DFT results

monoclinic ordered Al₀.₄Sc₀.₆N in C2/m, #12 | revPBE | calculated electronic band gap: 0.68 eV
trigonal Se₂TaTe₂W in P3m1, #156 | PBE+D3(BJ) | enthalpy of formation: -0.39 eV/atom
cubic Ba₃GeSe₄ in Pm3̄m, #221 | HSE06@PBE (remark: doubtful: the k-mesh, or the interpolation on it, may be too coarse) | calculated minimum direct energy gap: 1.758 eV
orthorhombic ordered In₀.₆₂₅Sc₀.₃₇₅N in Cmm2, #35, +0.75% biaxial strain parallel to (010) | CHGNet 0.3.0+D3(BJ) (machine-learned potential) | energy difference ΔE with respect to the unstrained lattice: 0.634 meV atom⁻¹ | average in-plane normal stress (+ tensile, − compressive): 0.894 GPa
Li2Al in Cmcm | r²SCAN | near-Fermi-level density of states (DOS, window half-width ≈ 0.2 eV): 0.237 states/eV per atom
cubic cesium bismuthide in Fm3̄m, #225 | HSE06+D3(BJ) | calculated electronic band gap: 0.79 eV [measured: band gap 0.55 eV (β)]
monoclinic ordered ScGa₀.₅Al₀.₅O₃ in Cm, #8, at 2.5 GPa | WC | calculated minimum direct energy gap: 3.759 eV
PtPd3Ni2Si3 in Amm2 | GGA-PBEsol | average volume per atom: 13.0 Å³/atom
Zn3SSe2 in P3m1 | Stillinger-Weber (force field) | average volume per atom: 21.9 Å³/atom
spinel MgGa2O4 in Fd-3m, +4.5% biaxial strain in the (001) plane | PET-MAD-S 1.6+D3(BJ) (machine-learned potential) | energy difference ΔE with respect to the unstrained lattice: 22.61 meV atom⁻¹ | average in-plane normal stress (+ tensile, − compressive): 7.820 GPa
trigonal ordered Hf₀.₅Zr₀.₅SnS₄ in P3m1, #156 | GLLB-SC | directionally averaged hole effective mass (harmonic mean): 0.921 m0
In4PAsSb2 in P3m1, -2.25% biaxial strain in the (0001) plane | GGA-PBEsol | average volume per atom: 29.4 Å³/atom
Zr2TiPdSi4 in Pm, +2.4% biaxial strain in the (010) plane | GGA-PBEsol | calculated electronic band gap: 0.00 eV
tetragonal strontium lanthanum gallate in I4mm, #107, in the SrLaAlO₄ lattice | PW91 | calculated electronic band gap: 3.30 eV
BiS₃Sb, freestanding sheet, +0.8% equibiaxial in-plane strain | GGA-PBE | mean NN distance: 2.762 angstrom | distance between the outermost atomic planes: 6.523 angstrom | smallest first-neighbour distance of bismuth: 2.743 angstrom | longest Bi bond length in the first coordination shell: 2.996 angstrom
hexagonal CuNi in P6̄m2, #187 | WC (remark: doubtful: it includes the strain energy of another functional's geometry) | energy relative to the P4/mmm phase: -21.53 meV atom⁻¹